Crystal	Space group	Theory	Result
rhombohedral PaOBr2	R3m, no. 160	HSE06 hybrid DFT	sizes of the largest moments within atomic spheres (Pa) 0.72 μB
tetragonal Sr3CaMn2FeO10	I4mm, no. 107	HSE06 hybrid DFT	sizes of the largest moments within atomic spheres (Fe) 3.43 μB; sizes of the largest moments within atomic spheres (Mn) 2.64 μB
monoclinic Sr4AlIrO8	P2_1/c, no. 14	HSE06 hybrid DFT	sizes of the largest moments within atomic spheres (Ir) 0.88 μB; sizes of the largest moments within atomic spheres (O) 0.21 μB
tetragonal FePdO4	I4_1md, no. 109	HSE06 hybrid DFT	sizes of the largest moments within atomic spheres (Fe) 3.51 μB
monoclinic FeTi2O2(PO4)2	P2_1/c, no. 14	HSE06 hybrid DFT	sizes of the largest moments within atomic spheres (Fe) 3.50 μB
alpha1-chromium(II) pyrophosphate	-	HSE06 hybrid DFT	sizes of the largest moments within atomic spheres (Cr) 3.16 μB
HgTaI6	C2/m	HSE06 hybrid DFT	sizes of the largest moments within atomic spheres (Ta) 0.50 μB
MnBr4	C2/c	HSE06 hybrid DFT	sizes of the largest moments within atomic spheres (Mn) 3.63 μB; sizes of the largest moments within atomic spheres (Br) 0.18 μB
monoclinic CaCo(PO4)2	C2/m, no. 12	HSE06 hybrid DFT	sizes of the largest moments within atomic spheres (Co) 3.03 μB; sizes of the largest moments within atomic spheres (O) 0.23 μB
CuZrTe2	P21/m	HSE06 hybrid DFT	sizes of the largest moments within atomic spheres (Zr) 0.27 μB
tetragonal FrMoF4	P4/mbm, no. 127	HSE06 hybrid DFT	sizes of the largest moments within atomic spheres (Mo) 1.70 μB
monoclinic RbTi2Cl6	C2/m, no. 12	HSE06 hybrid DFT	sizes of the largest moments within atomic spheres (Ti) 1.18 μB
rhombohedral RbCeIn2Br6	R3, no. 146	HSE06 hybrid DFT	sizes of the largest moments within atomic spheres (Ce) 0.99 μB
triclinic Li4MnFe3(BO3)4	P1, no. 1	HSE06 hybrid DFT	sizes of the largest moments within atomic spheres (Mn) 4.13 μB; sizes of the largest moments within atomic spheres (Fe) 3.37 μB
orthorhombic MgNi2O3(O2)	Cmcm, no. 63	HSE06 hybrid DFT	sizes of the largest moments within atomic spheres (Ni) 1.40 μB; sizes of the largest moments within atomic spheres (O) 0.37 μB
monoclinic Ag2CuFeO4	P2/m, no. 10	HSE06 hybrid DFT	sizes of the largest moments within atomic spheres (Fe) 4.04 μB; sizes of the largest moments within atomic spheres (Cu) 1.06 μB; sizes of the largest moments within atomic spheres (O) 0.38 μB
hexagonal Ba3Mn2TiO9	P6_3/mmc, no. 194	HSE06 hybrid DFT	sizes of the largest moments within atomic spheres (Mn) 2.62 μB
rhombohedral Ce2ON	R-3m, no. 166	HSE06 hybrid DFT	sizes of the largest moments within atomic spheres (Ce) 0.92 μB
trigonal NiRhAsO6	P-31c, no. 163	HSE06 hybrid DFT	sizes of the largest moments within atomic spheres (Ni) 1.71 μB; sizes of the largest moments within atomic spheres (Rh) 0.68 μB; sizes of the largest moments within atomic spheres (O) 0.15 μB
Ag3MnO4	C2/c	HSE06 hybrid DFT	sizes of the largest moments within atomic spheres (Mn) 1.65 μB
CsHg(SO4)2	P-3	HSE06 hybrid DFT	sizes of the largest moments within atomic spheres (O) 0.12 μB; sizes of the largest moments within atomic spheres (Hg) 0.10 μB
monoclinic Li4MnFe3O8	C2/m, no. 12	HSE06 hybrid DFT	sizes of the largest moments within atomic spheres (Fe) 4.03 μB; sizes of the largest moments within atomic spheres (Mn) 3.35 μB; sizes of the largest moments within atomic spheres (O) 0.32 μB
triclinic Li5PtO4	P-1, no. 2	HSE06 hybrid DFT	sizes of the largest moments within atomic spheres (Pt) 0.47 μB
triclinic C14H26Cu2N4O10	P-1, no. 2	HSE06 hybrid DFT	sizes of the largest moments within atomic spheres (Cu) 0.74 μB